## a-Si3N4 with 4.3 NH2/nm² and 4.3 NH/nm², SiCl4 adsorbed, 1.16 nm² cell
transition-state theory on ωB97M-V//r2SCAN+rVV10 results
remark: not checked against measurements; includes a surface proton's move; one patch of a glass that a learned potential made; the slab has a lower form
E_a(molecular desorption, 250 °C) in the Arrhenius rate law: 0.99 eV
log10 of the first-order rate constant for molecular desorption in s⁻¹ at 150 °C: 5.0
log10 of the first-order rate constant for molecular desorption in s⁻¹ at 250 °C: 7.3
log10 of the first-order rate constant for molecular desorption in s⁻¹ at 350 °C: 8.8
log10 of the first-order rate constant for molecular desorption in s⁻¹ at 450 °C: 9.9

## amorphous TiO2 surface with an OH density of 4.1 nm⁻², HfCl4 adsorbed on a full inhibitor layer of butanethiol (bound by BuSH + OH* → C4H9S* + H2O; 2.7 per nm²), 1.46 nm² cell
transition-state theory on optB88-vdW//r2SCAN+rVV10 results
remark: not checked against measurements; one patch of a glass that a learned potential made; with estimated vibrations
E_a(molecular desorption, 250 °C) in the Arrhenius rate law: 1.88 eV
log10 of the first-order rate constant for molecular desorption in s⁻¹ at 150 °C: -4.6
log10 of the first-order rate constant for molecular desorption in s⁻¹ at 250 °C: -0.3
log10 of the first-order rate constant for molecular desorption in s⁻¹ at 350 °C: 2.6

## amorphous Al2O3 surface with an OH density of 7.2 nm⁻², bis(ethylcyclopentadienyl)ruthenium adsorbed on a full inhibitor layer of ethanol (bound by EtOH + OH* → C2H5O* + H2O; 5.4 per nm²), less one molecule per cell,, 1.11 nm² cell
transition-state theory on rev-vdW-DF2//r2SCAN+rVV10 results
remark: not checked against measurements; one patch of a glass that a learned potential made; the slab has a lower form; with estimated vibrations
E_a(molecular desorption, 250 °C) in the Arrhenius rate law: 0.68 eV
log10 of the first-order rate constant for molecular desorption in s⁻¹ at 150 °C: 10.2
log10 of the first-order rate constant for molecular desorption in s⁻¹ at 250 °C: 11.7
log10 of the first-order rate constant for molecular desorption in s⁻¹ at 350 °C: 12.8

## clean (0001) surface of ruthenium, (cyclopentadienyl)trimethoxohafnium adsorbed on a full inhibitor layer of (dimethylamino)trimethylsilane (bound by SiMe3(NMe2) → SiC5H14N* + ½ H2; 1.9 per nm²), less one molecule per cell,, 1.57 nm² cell
transition-state theory on r2SCAN+rVV10 results
remark: not checked against measurements; with estimated vibrations
E_a(molecular desorption, 250 °C) in the Arrhenius rate law: 2.53 eV
log10(A_des / s⁻¹) for molecular desorption at 250 °C: 23.1
log10 of the first-order rate constant for molecular desorption in s⁻¹ at 150 °C: -7.1
log10 of the first-order rate constant for molecular desorption in s⁻¹ at 250 °C: -1.3
log10 of the first-order rate constant for molecular desorption in s⁻¹ at 350 °C: 2.6

## amorphous SiO2 with 4.1 OH per nm², RuO4 adsorbed on a full inhibitor layer of benzotriazole (bound by benzotriazole + OH* → C6H4N3* + H2O; 2.1 per nm²), less one molecule per cell,, 1.45 nm² cell
transition-state theory on r2SCAN+rVV10 results
remark: not checked against measurements; one patch of a glass that a learned potential made; the reference layer relaxed to a lower form; the slab has a lower form; with estimated vibrations
E_a(molecular desorption, 250 °C) in the Arrhenius rate law: 0.38 eV
log10(A_des / s⁻¹) for molecular desorption at 250 °C: 15.4
log10 of the first-order rate constant for molecular desorption in s⁻¹ at 150 °C: 10.9
log10 of the first-order rate constant for molecular desorption in s⁻¹ at 250 °C: 11.7
log10 of the first-order rate constant for molecular desorption in s⁻¹ at 350 °C: 12.3

## clean (100)-oriented TiN surface, (1-ethyl-1,4-cyclohexadiene)(ethylbenzene)ruthenium adsorbed on a full inhibitor layer of trimethoxy(propyl)silane (bound by Si(nPr)(OMe)3 → SiC5H13O2* + CH3O*; 1.7 per nm²), less one molecule per cell,, 1.78 nm² cell
transition-state theory on rev-vdW-DF2//r2SCAN+rVV10 results
remark: not checked against measurements; with estimated vibrations
E_a(molecular desorption, 250 °C) in the Arrhenius rate law: 0.83 eV
log10 of the first-order rate constant for molecular desorption in s⁻¹ at 150 °C: 9.2
log10 of the first-order rate constant for molecular desorption in s⁻¹ at 250 °C: 11.1
log10 of the first-order rate constant for molecular desorption in s⁻¹ at 350 °C: 12.4

## bare Mo(110), HfCl4 adsorbed on a full inhibitor layer of acetylacetone (enol) (bound by Hacac → C5H7O2* + ½ H2; 3.3 per nm²), less one molecule per cell,, 1.54 nm² cell
transition-state theory on optB88-vdW//r2SCAN+rVV10 results
remark: not checked against measurements; with estimated vibrations
E_a(molecular desorption, 250 °C) in the Arrhenius rate law: 1.32 eV
log10 of the first-order rate constant for molecular desorption in s⁻¹ at 150 °C: 1.4
log10 of the first-order rate constant for molecular desorption in s⁻¹ at 250 °C: 4.4
log10 of the first-order rate constant for molecular desorption in s⁻¹ at 350 °C: 6.5

## clean (111) surface of copper, bis(cyclopentadienyl)ruthenium adsorbed on a full inhibitor layer of aniline (bound by aniline → C6H6N* + ½ H2; 5.4 per nm²), less one molecule per cell,, 1.48 nm² cell
transition-state theory on r2SCAN+rVV10 results
remark: not checked against measurements; with estimated vibrations
E_a(molecular desorption, 250 °C) in the Arrhenius rate law: 0.49 eV
log10(A_des / s⁻¹) for molecular desorption at 250 °C: 16.3
log10 of the first-order rate constant for molecular desorption in s⁻¹ at 150 °C: 10.4
log10 of the first-order rate constant for molecular desorption in s⁻¹ at 250 °C: 11.6
log10 of the first-order rate constant for molecular desorption in s⁻¹ at 350 °C: 12.3

## Cu2O(100) surface bearing 5.6 bridging OH groups per nm², representing the native oxide of copper, bis(ethylcyclopentadienyl)ruthenium adsorbed on a full inhibitor layer of (dimethylamino)trimethylsilane (bound by SiMe3(NMe2) + H* → SiC3H9* + C2H7N; 2.8 per nm²), less one molecule per cell,, 1.43 nm² cell
transition-state theory on r2SCAN+rVV10 results
remark: not checked against measurements; with estimated vibrations
E_a(molecular desorption, 250 °C) in the Arrhenius rate law: 0.76 eV
log10(A_des / s⁻¹) for molecular desorption at 250 °C: 18.2
log10 of the first-order rate constant for molecular desorption in s⁻¹ at 150 °C: 9.2
log10 of the first-order rate constant for molecular desorption in s⁻¹ at 250 °C: 11.0
log10 of the first-order rate constant for molecular desorption in s⁻¹ at 350 °C: 12.1

## bare Pt(111), MoCl5 adsorbed on a full inhibitor layer of trimethoxy(propyl)silane (bound by Si(nPr)(OMe)3 → SiC6H15O3* + ½ H2; 1.8 per nm²), less one molecule per cell,, 1.67 nm² cell
transition-state theory on optB88-vdW//r2SCAN+rVV10 results
remark: not checked against measurements; its electronic state is in doubt; with estimated vibrations
E_a(molecular desorption, 400 °C) in the Arrhenius rate law: 2.94 eV
log10 of the first-order rate constant for molecular desorption in s⁻¹ at 250 °C: -10.2
log10 of the first-order rate constant for molecular desorption in s⁻¹ at 400 °C: -3.8
log10 of the first-order rate constant for molecular desorption in s⁻¹ at 550 °C: 0.2

## AlN(0001) with 75% of the surface Al atoms bearing NH2 and 25% bearing NH3, (2,4-dimethylpentadienyl)(ethylcyclopentadienyl)ruthenium adsorbed, 1.00 nm² cell
transition-state theory on HSE06-D3(BJ)//r2SCAN+rVV10 results
remark: not checked against measurements; crowded by its periodic images; the polar slab has an unscreened field
E_a(molecular desorption, 250 °C) in the Arrhenius rate law: 0.72 eV
log10 of the first-order rate constant for molecular desorption in s⁻¹ at 150 °C: 9.1
log10 of the first-order rate constant for molecular desorption in s⁻¹ at 250 °C: 10.8
log10 of the first-order rate constant for molecular desorption in s⁻¹ at 350 °C: 11.9
log10 of the first-order rate constant for molecular desorption in s⁻¹ at 450 °C: 12.6

## amorphous WO3 with an OH density of 4.1 nm⁻², as a model of native W oxide, dicarbonyl(cyclopentadienyl)(ethyl)ruthenium adsorbed, 1.46 nm² cell
transition-state theory on HSE06-D3(BJ)//r2SCAN+rVV10 results
remark: not checked against measurements; one patch of a glass that a learned potential made
E_a(molecular desorption, 250 °C) in the Arrhenius rate law: 0.84 eV
log10 of the first-order rate constant for molecular desorption in s⁻¹ at 150 °C: 8.2
log10 of the first-order rate constant for molecular desorption in s⁻¹ at 250 °C: 10.1
log10 of the first-order rate constant for molecular desorption in s⁻¹ at 350 °C: 11.4
log10 of the first-order rate constant for molecular desorption in s⁻¹ at 450 °C: 12.3